Compound & Space group & Case & Theory & Remark & Result \\
\hline
amorphous Ga-Zn oxide (Ga:Zn = 1:5) & - & interstitial H (charge 0; as H on metal; nearest metals Zn at 1.7 Å, Zn at 1.8 Å, Zn at 2.4 Å, Zn at 2.7 Å and Zn at 3.4 Å) & DFT (r2SCAN) & not checked against measurements; a learned potential made the glass; the structure isn't a minimum in HSE06; this form is never the stable one in HSE06 & standard deviation σ of the entire In, Ga and H hyperfine pattern in ESR 11.0 mT; standard deviation σ of the entire In, Ga and H hyperfine pattern in ESR after removing the nucleus with the largest contribution 0.2 mT; unpaired-spin participation ratio relative to the cell size (about 150 atoms) 0.057 \\
[Co(C2H4O7P2)(H2O)3]⁻(aq) & - & octahedral, quintet, ligand bound by 1 alcohol O and 2 phosphoryl O, protonated at phosphoryl O; ligand, in any protonation state: 1-hydroxyethane-1,1-diphosphonate & ωB97M-V/SMD//B3LYP-D4 with 12 explicit outer waters & a ligand is largely a radical, so the oxidation state is only formal & combined IAO charge of all outer-sphere H2O molecules -0.21 e \\
aqueous [Ru(C6H8N3O2)(H2O)3]²⁺ & - & octahedral, doublet, ligand bound by 1 amine N, 1 carboxyl O and 1 ring N, protonated at ring N; ligand, in any protonation state: L-histidinate & ωB97M-V/SMD//B3LYP-D4 with no outer waters & - & Ru–O(carboxyl) Wiberg bond index 0.53; Ru–ligand Wiberg bond order (ring N donor) 0.53; WBI(Ru–N_amine) 0.48; smallest Wiberg bond order among the Ru–OH2 bonds 0.26; Ru–H₂O Wiberg bond order (highest value) 0.32 \\
the reaction CH2NH2* → CH2* + NH2* on Si-terminated ZrSi2(021) (axes c < a < b) & - & - & harmonic transition-state theory on optB88-vdW//rev-vdW-DF2 & the same calculation in rev-vdW-DF2 missed its lab check on barriers & log10 k_fwd (s⁻¹) at 200 °C -2.7; log10 k_fwd (s⁻¹) at 300 °C 0.1; log10 k_fwd (s⁻¹) at 400 °C 2.1; 300 °C reverse rate constant per site at unit coverages, log10(k/s⁻¹) -8.6 \\
gas-phase dissociative ionization e⁻ + CuCp(NH3) → CuCp⁺ + NH3 + 2 e⁻ & - & - & B2GP-PLYP-D3(BJ)//ωB97X-D3(BJ) & not checked against measurements & 0 K thermochemical threshold energy 9.11 eV \\
ordered Hf0.5Zr0.5O2 & Pc, monoclinic & N-on-O substitution (N_O), polar orthorhombic phase, Hf and Zr in alternate (001) planes, charge 0, spin 1/2, on the O site with 2 Hf and 1 Zr at a mean 2.11 Å, about C1 symmetry, nucleus: O with 2 Hf at 2.13 to 2.26 Å and 2 Zr at 2.13 to 2.28 Å, 2.84 Å from the atom with the most spin & DD-PBE0 on HSE06 geometries & this charge is never the stable one & Fermi contact hyperfine coupling a_iso of ¹⁷O -6.64 MHz; anisotropic part b of the ¹⁷O hyperfine interaction (A∥ = a_iso + 2b) -3.94 MHz; ¹⁷O C_Q -1.19 MHz; spin density integrated over the atom's Voronoi cell 0.023 electrons \\
non-crystalline In–Ga–Zn oxide with [In]:[Ga]:[Zn] = 1:1:2 & - & Ga atom (neighbours O at 1.82, 1.86 and 1.86 Å; nearest metal Zn at 2.88 Å; 1.59 Å from the defect) with the most spin in its sphere at an O vacancy (charge +1; the missing O was bonded to 1 Ga and 3 Zn; nearest metals Ga at 1.6 Å, Zn at 2.0 Å, Zn at 2.1 Å, Zn at 2.3 Å and Zn at 3.3 Å) & HSE06 on r²SCAN geometries & not checked against measurements; a learned potential made the glass; this method's Ga and In couplings were 30 to 70% too small in two measured radicals; the isotropic part lacks core polarization; this form is never the stable one in HSE06 & ⁶⁹Ga isotropic hyperfine coupling constant 1223 MHz; ⁶⁹Ga hyperfine tensor eigenvalue closest to zero 1157 MHz; intermediate-magnitude principal value of the ⁶⁹Ga hyperfine tensor 1160 MHz; largest-magnitude principal component of the gallium-69 hyperfine interaction 1353 MHz \\
CH2CCHCCH/Mo(110) & - & - & detailed balance with unit sticking on r²SCAN+rVV10//rev-vdW-DF2 & the same calculation in rev-vdW-DF2 missed its lab check on binding energies & log₁₀ of the desorption rate coefficient in s⁻¹ at 200 °C -49.4; log₁₀ of the desorption rate coefficient in s⁻¹ at 300 °C -37.3; log₁₀ of the desorption rate coefficient in s⁻¹ at 400 °C -28.8 \\
gas-phase reaction GeCl3(NHMe) → GeHCl3 + HN=CH2 & - & - & transition-state theory on ωB97M-V//PBE0-D3(BJ) & not checked against measurements & base-10 logarithm of the high-pressure limiting rate constant (in s⁻¹) at 200 °C -22.8; base-10 logarithm of the high-pressure limiting rate constant (in s⁻¹) at 300 °C -16.6; base-10 logarithm of the high-pressure limiting rate constant (in s⁻¹) at 400 °C -12.2 \\
bare copper(111) & - & (cyclopentadienyl)tris(dimethylamido)hafnium adsorbed on a full inhibitor layer of iodoethane (bound by EtI → C2H5* + I*; 2.7 per nm²), less one molecule per cell,, 1.48 nm² cell & r²SCAN+rVV10 & - & shortest distance from the molecule's C to the surface's Cu 2.54 angstrom; vertical distance of the precursor's Hf above the undisturbed layer's highest heavy atom 2.1 angstrom; net charge of the adsorbed molecule by Bader charge analysis 0.07 e \\
vapor-phase elimination of atomic F from C2HF5 to give CHF2CF2 & - & parent molecule: pentafluoroethane & B2GP-PLYP-D3(BJ)//ωB97X-D3(BJ) & not checked against measurements & 0 K bond dissociation energy 5.27 eV \\
amorphous InGaZnO4 of low density (5.24 g/cm³) & - & Zn atom (bonded to 4 O; 2.78 Å from the defect) at an O vacancy (charge +2; the missing O was bonded to 1 Ga and 3 Zn; nearest metals Zn at 1.8 Å, Ga at 2.0 Å, Zn at 2.8 Å, Zn at 2.8 Å and In at 3.5 Å) & DFT (r2SCAN) & not checked against measurements; a learned potential made the glass; includes a lasting rearrangement of the glass; without the cell's charged background, about 0.2 eV higher per unit of positive charge; with the core hole its sign may differ & Zn 1s XPS binding energy shift (initial-state approximation) referenced to the mean of all Zn sites in the defect-free film 0.37 eV; initial-state Zn 1s core-level shift (CLS) from the same atom's binding energy in the pristine structure 0.22 eV \\
amorphous Ga-Zn-O with Ga:Zn = 1:2 & - & Zn atom (bonded to 4 O; 3.06 Å from the defect) at interstitial H (charge -1; as a hydroxyl; nearest metals Ga at 2.3 Å, Ga at 2.5 Å, Ga at 2.6 Å, Zn at 3.1 Å and Zn at 3.1 Å) & HSE06 on r²SCAN geometries & such values missed their lab check; a learned potential made the glass; metals trap two of the electrons, and in HSE06 such forms are almost never as stable as charge +1 & ⁶⁷Zn quadrupole coupling C_Q (eQV_zz/h) -13.0 MHz \\
Zr2Al2O7 glass & - & one H2O molecule, at one cell's lowest site, centred 1.09 Å from the nearest atom of the undisturbed glass, closest contact H to O 1.35 Å & PBE0-D3(BJ) on r²SCAN+rVV10 geometries & not checked against measurements; a learned potential made the glass; bonds of the glass change; for the intact gas, which may also react with the glass & E_sol (vs. free gas, < 0 if bound) -0.20 eV \\
elemental ruthenium & P6_3/mmc, hexagonal & Ir on a lattice site (Ir_Ru) & PBEsol + defect scattering theory & spin-orbit coupling would change it & Δρ_0,avg/c in the dilute limit 0.138 μΩ cm per at.% \\
non-crystalline In–Ga–Zn oxide with [In]:[Ga]:[Zn] = 2:3:1 & - & O atom (bonded to 2 In and 2 Zn; 3.82 Å from the defect) at an O vacancy holding one H (charge +1; as H on metal; the missing O was bonded to 2 In, 1 Ga and 1 Zn; nearest metals Ga at 1.8 Å, In at 2.1 Å, Zn at 2.5 Å, In at 2.5 Å and In at 3.6 Å) & DFT (r2SCAN) & not checked against measurements; a learned potential made the glass; without the cell's charged background, about 0.2 eV higher per unit of positive charge; with the core hole its sign may differ & O 1s XPS binding energy shift (initial-state approximation) referenced to the mean of all O sites in the defect-free film 0.46 eV; initial-state O 1s core-level shift (CLS) from the same atom's binding energy in the pristine structure 0.13 eV \\
zircon-type ZrSiO4 & - & As-on-O substitution (As_O) & DFT (r2SCAN) & - & nearest-neighbour As–Si distance, charge state 0 2.11 angstrom; displacement of As from the lattice site in charge state 0 0.39 angstrom; nearest-neighbour As–Si distance, charge state -1 2.08 angstrom; displacement of As from the lattice site in charge state -1 0.67 angstrom \\
gaseous GeF4(py) & - & name: tetrafluoro(pyridine)germanium & binary-encounter-Bethe (BEB) theory on Hartree-Fock orbitals with an ωB97M-V threshold & not checked against measurements & peak electron-impact total ionization cross section (TICS) 16.3 Å²; electron energy at the ionization cross section maximum 98 eV \\
a-Si3N4 slab terminated by NH2 (4.3 nm⁻²) and NH (4.3 nm⁻²) & - & inhibitor layer of CF3C2H4SH (bound by CF3C2H4SH + NH2* → C3H4SF3* + NH3), 1.16 nm² cell & rev-vdW-DF2//r²SCAN+rVV10 & r2SCAN+rVV10 missed its lab check on layers' densities and losses; one patch of a glass that a learned potential made; the slab has a lower form; this layer may not form & saturation uptake per unit area, until sites run out or further molecules gain over 0.6 eV less than the first 3.4 molecules per nm² \\
Hf3Sb & I-4 & r2SCAN structure & r²SCAN + Boltzmann transport with a constant mean free path & this method missed its lab check; so anisotropic that a polycrystal's value can lie far from the mean & ordinary R_H (B ∥ a, B → 0, 295 K) -7.67 ×10⁻¹⁰ m³/C; low-field ordinary Hall coefficient R_H at 295 K for B ∥ c -6.90 ×10⁻¹⁰ m³/C; orientationally averaged weak-field ordinary Hall coefficient at 295 K -7.41 ×10⁻¹⁰ m³/C \\
4H-carborundum & P6_3mc, hexagonal & Ag-on-Si substitution (Ag_Si), on the hexagonal site of Si, net spin 2 μB at charge +1 and 3 μB at charge 0 & hybrid DFT (HSE06) & such barriers missed their lab check, and real ones can be far lower & classical activation energy for hole capture at charge 0, from the CC diagram 0.01 eV; Marcus barrier height for hole trapping at the defect with charge 0 0.01 eV \\
reaction H2O2 + Si(GeH3)(SiH3)2(SiH2OH) → H2O + Si(GeH3)(SiH3)2(OSiH2OH) in aqueous solution & - & undissociated molecules at 1 mol/L in pure water, no explicit solvent & PBE0-D3(BJ)/SMD//B3LYP-D4 & checked against only a few measurements & free energy of reaction ΔG_r (T = 25 °C) -471.5 kJ/mol \\
acid dissociation [Ge(C2H4NO2)(OH)3(H2O)] ⇌ [Ge(C2H4NO2)(OH)4]⁻ + H⁺ in water & - & ligand, in any protonation state: glycinate & PBE0-D3(BJ)/SMD//B3LYP-D4 with 12 explicit outer waters & the same calculation in ωB97M-V/SMD missed its lab check; the method's mean absolute error on like measurements is 2.2 log units & dissociation constant (pKa, 25 °C) 3.5 \\
initially bare rutile TiO2(110), after replacing 3.5 O per nm² by 2 Cl each & - & reaction O(surface) + Cl2(g) → 2 Cl(surface) + 1/2 O2(g), 1.15 nm² cell & rev-vdW-DF2//r²SCAN+rVV10 & not checked against measurements; sensitive to the slab's thickness & average ΔE of reaction over the coverage range from zero to the present coverage -0.12 eV \\
polar orthorhombic (Pca21) Hf0.5Zr0.5O2 with Ga on 6.25% of the cation sites and compensating vacancies on 1.56% of the O sites & - & (001) film at -3% biaxial strain, one quasi-random Hf15Zr15Ga2O63 cell & DFT (LDA) & not checked against measurements & a 5.030 angstrom; unit-cell dimension along the b axis 4.836 angstrom; c-axis lattice constant 5.118 angstrom \\
gas-phase dissociative ionization e⁻ + IrCp(CO)(CNMe) → Ir(CO)(CNMe)⁺ + Cp + 2 e⁻ & - & CNMe: methyl isocyanide & PBE0-D3(BJ)//ωB97X-D3(BJ) & not checked against measurements; a ground state's spin is unsure & 0 K thermochemical threshold energy 11.32 eV \\
elementary step *Al(CH3CH(CH2)CH3)3I → *Al(CH3CH(CH2)CH3)3 + *I over the Al-terminated Al3Ta (110) facet & - & - & rev-vdW-DF2 & this method puts whole depositions too far uphill & energy change of the surface reaction, each species adsorbed on its own -0.07 eV \\
aqueous conversion of [Cu(HO2)(OH)(H2O)3] (square pyramidal, doublet, ligand bound by 1 O, protonated at O) to [Cu(HO2)(OH)(H2O)2] (square planar, doublet, ligand bound by 1 O, protonated at O) & - & balanced by liquid water; ligand, in any protonation state: peroxide & ωB97M-V/SMD//B3LYP-D4 with no outer waters & not checked against measurements & standard Gibbs energy difference (products − reactants) at 25 °C -0.6 kJ/mol \\
tetragonal (P42/nmc) Hf0.5Zr0.5O2 with Nd on 12.5% of the cation sites and compensating vacancies on 3.12% of the O sites & - & stress-free, one quasi-random Hf14Zr14Nd4O62 cell & r²SCAN+rVV10 & the tetragonal cell is distorted, and is tetragonal only on average & density 8.133 g/cc; effective infrared-active mode frequency 227 1/cm \\
the aqueous cleavage of the Hf-O bond of Hf(OH)3-OHf(OH)3 (a cluster model of HfO2) by HF with H3O⁺ & - & 3 further explicit waters, etchant at 1 mol/L, its parts already together, a path on which the metal first binds the new group & PBE0-D3(BJ)/SMD//B3LYP-D4 & this method missed its lab check; the metal has fewer neighbors than in many solids, so may react far more easily than its film; the metal may hold too few waters; ωB97M-V's barriers on metals are below measured ones; forms with a further bridge, which can be much lower, were left out & ΔG‡ at 25 °C (maximum rise in G from the reactants or any prior minimum) 60.7 kJ/mol; log₁₀(k_TST/s⁻¹) per bond (25 °C, [preassociated etchant] = 1 M) 2.2 \\
amorphous In-Ga-Zn oxide (In:Ga:Zn = 1:3:2) & - & O atom (bonded to 2 In and 1 Zn; 3.63 Å from the defect) at an O vacancy (charge +2; the missing O was bonded to 1 In, 1 Ga and 1 Zn; nearest metals Zn at 2.4 Å, In at 2.9 Å, Ga at 3.2 Å, Ga at 3.3 Å and Ga at 3.4 Å) & DFT (r2SCAN) & not checked against measurements; a learned potential made the glass; without the cell's charged background, about 0.2 eV higher per unit of positive charge; with the core hole its sign may differ & O 1s XPS binding energy shift (initial-state approximation) referenced to the mean of all O sites in the defect-free film -0.57 eV; initial-state O 1s core-level shift (CLS) from the same atom's binding energy in the pristine structure 0.14 eV \\
clean Si(001)-2×1 & - & band of the P-H stretch of PH2 bonded to Si (2 modes per cell) at the reacting site after the step PH3(g) → PH2* + H* (at the two atoms of one dimer (bare Si and bare C)), 2.4 nm² cell & rev-vdW-DF2 & the product may have lower forms & avg. bond length (stretching bonds) 1.437 angstrom \\